Simulation summary

amorphous phase of In-Ga-Zn-O with 2:3:1 cation stoichiometry, Zn atom (bonded to 4 O; 3.82 Å from the defect) at an O vacancy (charge +2; the missing O was bonded to 1 In and 2 Ga; nearest metals Ga at 2.2 Å, In at 2.3 Å, Ga at 2.4 Å, Ga at 3.4 Å and Zn at 3.5 Å)
functional: DFT-r2SCAN
remark: such values missed their lab check; a learned potential made the glass
⁶⁷Zn NMR quadrupolar coupling parameter C_Q: 12.9 MHz
ηQ: 0.29

rock-salt TiN [Fm-3m]
functional: RPBE
remark: not checked against measurements
ρλ at constant λ: 6.13 ×10⁻¹⁶ Ω m²

a-InGaZnO₄ (cooling rate 3 K/ps), O atom (bonded to 2 In, 1 Ga and 1 Zn; 3.52 Å from the defect) at interstitial H (charge -1; as H on metal; nearest metals In at 1.9 Å, In at 2.0 Å, Ga at 2.7 Å, Ga at 2.8 Å and Zn at 3.0 Å)
functional: DFT-r2SCAN
remark: such values missed their lab check; a learned potential made the glass; usually not the lowest form at this charge
¹⁷O quadrupole coupling constant (C_Q): -1.77 MHz
ηQ: 0.45

amorphous InGaO_x (In/Ga = 1/1), Ga atom (bonded to 4 O; 3.24 Å from the defect) at interstitial H (charge -1; as a hydroxyl; nearest metals In at 2.4 Å, Ga at 2.5 Å, In at 2.5 Å, In at 2.7 Å and Ga at 3.0 Å)
functional: DFT-r2SCAN
remark: not checked against measurements; a learned potential made the glass; metals trap two of the electrons, and in HSE06 such forms are almost never as stable as charge +1; includes a lasting rearrangement of the glass; without the cell's charged background, about 0.2 eV higher per unit of positive charge; with the core hole its sign may differ
Ga 1s BE shift (initial state only) vs. mean Ga BE of the defect-free film: -0.30 eV
defect-induced initial-state shift in the Ga 1s binding energy of the same atom: -0.33 eV

a-SiO₂ with free OH groups (restructured, HCl uptake of 0.7 molecules nm⁻²), 1.45 nm² cell
functional: rev-vdW-DF2//r²SCAN+rVV10
remark: a rebuilt layer, which a real surface needn't reach; one patch of a glass that a learned potential made
change in vacuum level on surface modification, aligned to the potential in the slab interior: 0.24 eV

Cu₂O (cuprous oxide) [Pn3̄m, no. 224], nearest-neighbor Hᵢ–Hᵢ pair, charge 0, C1 symmetry, local vibrational mode: the 3rd highest of 6 found about its light atoms
functional: DFT-r2SCAN
remark: the structure may be metastable in r2SCAN; the defect has a further local mode, which wasn't calculated
ω_harm: 1256 1/cm
harmonic frequency with both H atoms of the defect replaced by D: 900 1/cm

interstitial Ge impurity in carbon-doped silicon oxide (SiCOH) with 2 CH3 per 3 Si, charge 0, mean over cells
functional: HSE06 on r²SCAN geometries
remark: not checked against measurements; the glass is a bond-switching model; an electronic state is unsure
migration energy barrier to a distance of 10 Å, referenced to the lowest site: 2.68 eV

diamond cubic silicon, Sc_{Si} defect, net spin 1 μB at charge 0 and 0 μB at charge -1
functional: DFT-r2SCAN
remark: such values missed their lab check
effective vibrational energy ħΩ of the charge 0 state along the 0/-1 configuration coordinate: 12 meV
reorganization energy in charge state -1, from the optimized geometry of charge state 0: 0.18 eV
Huang–Rhys factor for lattice relaxation after the charge-state change 0 → -1, evaluated in charge state -1: 13
effective vibrational energy ħΩ of the charge -1 state along the 0/-1 configuration coordinate: 14 meV
emission linewidth at 0 K for electron capture by the 0 charge state: 0.08 eV

H-free amorphous silicon oxycarbide with 9 at.% C (Si₄₂C₁₀O₆₄ model), one triplet O2 molecule
functional: rev-vdW-DF2 on r²SCAN+rVV10 geometries
remark: not checked against measurements; the glass is a bond-switching model; the search can miss sites where the gas takes an electron or reacts; in some cells the barrier is only a lower bound for its path
activation energy for permeation, from the gas phase to the top of the easiest path through the glass (median of 5 cells): 0.49 eV
median percolation barrier for diffusion through 5 glass cells, each measured from its deepest site: 0.78 eV

gas-phase dissociation W(C2Me2)(CO)4⁺ → W(C2Me2)(CO)3 + CO⁺, C2Me2: 2-butyne
functional: ωB97M-V//ωB97X-D3(BJ)
remark: not checked against measurements
fragmentation energy at 0 K: 8.86 eV

Fe5 cluster on Ru(0001), lowest flat-lying form
functional: r²SCAN+rVV10
remark: its magnetic state differs between methods
smallest Fe-Fe separation within the cluster: 2.57 angstrom
d_min to surface Ru: 2.41 angstrom
sum of the Bader charges of the cluster atoms: 1.40 e
net spin magnetisation of the cluster by Hirshfeld partitioning: 16.6 μB
adhesion energy of the cluster to the support, without cluster relaxation energy (positive = attractive): 15.01 eV

the reaction ZnF* → Zn* + F* on Ir(111)
functional: r²SCAN+rVV10//rev-vdW-DF2
remark: the same calculation in rev-vdW-DF2 missed its lab check
activation energy from the adsorbed reactant: 0.88 eV